Computed values

| Formula | Symmetry | System | Theory | Remark | Result |
|---|---|---|---|---|---|
| Sr2TiPd3As4 | P-4m2 | neutral Sr-on-Ti antisite, 40-atom cell, from the pure elements | HSE06 | doubtful: it includes the strain energy of another functional's geometry | formation energy 0.15 eV |
| Co₃Ni₂ZnSi₉ | C2/c | dopants far apart | HSE06 | doubtful: it includes the strain energy of another functional's geometry | interaction energy of the pair (negative for attraction) 0.125 eV |
| SrPdAuSi₂ | I4̄m2 | (100) surface, 6.5 Å thick | HISS | - | density of states within about 0.2 eV of the Fermi level 0.453 states/eV per atom |
| Ga₅Al₃N₆As₂ | P3m1 | - | LDA | - | density of states within about 0.4 eV of the Fermi level 0.116 states/eV per atom |
| Ni3Sn-type Ti₃In | - | zirconium at the titanium position, 1 of 18 replaced | r2SCAN | - | density of states within about 0.4 eV of the Fermi level 1.117 states/eV per atom |
| LiTlCl₄ | C2/m | neutral vacant chlorine site (next to 2 Li and 1 Tl), pure-element reservoirs, 36-atom supercell | HSE06+D3(BJ) | doubtful: it includes the strain energy of another functional's geometry | formation energy 1.86 eV |
| ZrRhZnIn | F4̄3m | neutral zinc on the indium site, pure-element reservoirs, 32-atom supercell | r2SCAN+SOC | - | formation energy 0.39 eV |
| In₇GaSe₈ | Cm | 2D form, 2 layers thick | rVV10 | - | electron effective mass 0.14 m_e |
| Tl₂InTiCl₆ | R3̄ | platinum at the titanium position, 1 of 4 replaced | PBEsol | doubtful | substitution energy 4.46 eV |
| NbCrGaC | P6₃mc | - | PBEsol | - | lattice constant a 3.007 Å; lattice constant c 12.79 Å; density 7.511 g/cm³; mean distance to the nearest neighbour 2.179 Å; shortest distance between two atoms 1.962 Å |
| A15 V₃Pt | - | hafnium at the vanadium position, 16.7% Hf doping | PBEsol | - | density of states within about 0.4 eV of the Fermi level 1.138 states/eV per atom |
| Pu₂Zn₃Ga | R3̄m | - | TM | doubtful: it includes the strain energy of another functional's geometry | formation energy -0.41 eV/atom |
| CrTiSiN | R3m | (112̄0) surface, 5.8 Å thick | r2SCAN | doubtful | largest spin moment on one atom 2.800 μB |
| CoNi₁₁Zn₄C₂ | Fmmm | - | optPBE-vdW | doubtful: it includes the strain energy of another functional's geometry | energy of mixing from Ni6Zn2C and Co6Zn2C in the P4/mmm structure 16.95 meV/atom |
| PbCd₂STe₂ | P3m1 | - | HSE06 | - | calculated widest gap near the Fermi level 1.602 eV; calculated gap between filled and empty levels 1.602 eV |
| BaRhAl₆ | P4/mmm | gallium at the aluminum position (next to 5 Al), 1 of 24 replaced | r2SCAN | - | substitution energy -0.55 eV |
| BaMgAg | I4/mmm | (100) surface, 4.7 Å thick | HSE06 | - | calculated band gap 0.00 eV |
| Ba₃Pd₃Cu | C2/m | - | PBEsol | - | volume 26.6 Å³/atom |
| CaCoF₅ | C2/c | strontium at the calcium position, 1 of 4 replaced | r2SCAN | not the ground state | net spin moment of the cell 16 μB; largest spin moment on one atom 3.181 μB |
| CdHg₄Se₄Te | I4̄m2 | - | PET-OMat-S (machine-learned potential) | - | bulk modulus 40 GPa |
| V₄Mo | - | (0001) slab, film thickness ~9 Å, {111}-oriented with respect to the parent cubic axes, Ti in place of the outermost V | PBEsol | - | density of states within about 0.2 eV of the Fermi level 1.440 states/eV per atom; spin polarisation near the Fermi level 7.25 %; largest spin moment on one atom 0.557 μB |
| SbGaO₃ | Cm | - | PBEsol | - | electron effective mass 0.45 m_e |
| ZrNbV4 | F-43m | Hf substituting for Zr, 1 in 4 | PET-MAD-S 1.6 (machine-learned potential) | - | substitution energy -0.03 eV |
| NaBiZr₂O₆ | R3 | lead at the bismuth position, 1 of 4 replaced | LDA | - | net spin moment of the cell 0.999 μB; largest spin moment on one atom 0.216 μB |
| Cu₂ZrF₈ | I422 | - | r2SCAN | - | largest spin moment on one atom 0.785 μB |
| Ca2NH | Fd-3m | neutral N vacancy, 32-atom cell | PBEsol0 | doubtful | net spin moment of the cell 0.500 μB; largest spin moment on one atom 0.021 μB |
| HgInPSe | R3m | (11-20) surface, 6.3 Å film | HSE06 | - | calculated smallest direct gap 1.721 eV |
| Mo₄GaGeC₂ | P6̄m2 | (112̄0) surface, 6.2 Å thick | r2SCAN | - | work function 4.10 eV |
| BeZnSeTe | Pmm2 | neutral Te interstitial, 32-atom cell | HSE06 | - | largest shift of a host atom 1.439 Å |
| Rh₆Al₆Si₂Ge | R3̄ | - | r2SCAN+D3(BJ)-ATM | doubtful: it includes the strain energy of another functional's geometry | energy of mixing from Rh2Al2Si and Rh2Al2Ge in the P-3m1 structure 1.183 meV/atom |
| Mn₂ZnGa₉ | P1 | intermediate pair | PBEsol | - | density of states within about 0.4 eV of the Fermi level 0.618 states/eV per atom; spin polarisation near the Fermi level -17.73 %; net spin moment of the cell 6.352 μB; largest spin moment on one atom 1.763 μB; interaction energy of the pair (negative for attraction) -0.029 eV |
| MgAg₂TiSe₄ | I4̄ | (100) surface, 8.9 Å thick | PBEsol | - | mean distance to the nearest neighbour 2.449 Å; distance between the film's outermost nuclei 8.865 Å; shortest distance between two atoms 2.297 Å |